{"compound": "tetragonal Pt5TlP (platinum thallium phosphide)", "space_group": "P4/mmm, no. 123", "system": "neutral Tl_P, cell size N_atoms = 28", "method": "r2SCAN", "density of electronic states g(E) within roughly 0.4 eV on either side of the Fermi level [states/eV per atom]": 0.330}
{"compound": "trigonal Hf5TiC6 (hafnium titanium carbide)", "space_group": "P-3m1, no. 164", "method": "r2SCAN", "density of electronic states g(E) within roughly 0.4 eV on either side of the Fermi level [states/eV per atom]": 0.130}
{"compound": "MnFe5Pd3Ni3", "space_group": "Cm", "system": "neutral Mn-on-Ni antisite (site 2 of 3), 36-atom cell", "method": "PBEsol", "remark": "doubtful: the run may have ended in a false, metastable or unconverged electronic or spin state", "density of electronic states g(E) within roughly 0.4 eV on either side of the Fermi level [states/eV per atom]": 0.963, "electron spin polarization in an energy window around E_F [%]": -19.76, "net magnetic moment of the simulation cell (spin only) [μB]": 61.6}
{"compound": "hexagonal Ga2AlN2P", "space_group": "P6_3mc, no. 186", "system": "C_P, 1 out of 6", "method": "HSE06", "density of electronic states g(E) within roughly 0.4 eV on either side of the Fermi level [states/eV per atom]": 0.051}